Simulation summary

1. Si-terminated NbSi2(10-12) with one Nb atom 4.1 Å below the surface replaced by Ti: rev-vdW-DF2 d_min(Ti–Nb) 3.20 Å